Simulation summary

Q: What does perturbation theory (r2SCAN) give for AuSbTe (C2/c) (temperature: 600, bands: hse06, carriers: electrons, doping: 19)?
A: The clamped-ion permittivity ε∞ used for AMSET transport calculations is 36.9.